Task: estimate the r2SCAN+rVV10 result for the Zr(0001)/A-type sesquioxide-type La2O3(0001) interface.
Answer: spacing 1.41 Å

Q: What does r2SCAN+rVV10 with HSE06 band edges give for the MoS2 monolayer/HfTe2 interface (remark: this method failed a lab check: a barrier's change between two contacts, against spectra)?
A: The electron barrier is 0.696 eV and the hole barrier is 1.382 eV.